According to r2SCAN+rVV10, trigonal CsGeBr<sub>2</sub>Cl [P3m1, no. 156] has a net magnetic moment of 0.00 μB per atom.
At the the RPA on formation and cohesion (on PBEsol's orbitals) level, cubic TiCoBi [F-43m, no. 216] shows a cohesive energy by the RPA of 4.10 eV per atom.
According to HSE06, triclinic BeGaAsTe [P1, no. 1] has a computed least direct gap of 2.18 eV.
According to r²SCAN, tetragonal KAgO<sub>2</sub> [P4/mmm, no. 123] has a density of 4.66 g/cm³, a cohesive energy of 2.91 eV/atom and a states at Fermi level of 0.566 per eV per atom.